Simulation summary

CaSnS2 (P4/mmm) | DFT-LDA | average volume per atom: 23 A^3/atom
La₃In₂Ge (P3̄m1, no. 164) | DFT (PBEsol) | average volume per atom: 28 A^3/atom
RbK₂ReO₄ (I4̄, no. 82), +0.8% biaxial strain in the (001) plane | r2SCAN meta-GGA | E_strained − E_unstrained: 0.567 meV/atom | average of the two in-plane principal stresses (tension taken as positive): 0.582 GPa
SrPdCuZn (R3m, no. 160) | vdW-DF3-opt2 | density of states within about 0.2 eV of the Fermi energy: 0.421 states/eV per atom | mean magnitude of the group velocity on the Fermi surface: 6.717 10⁵ m/s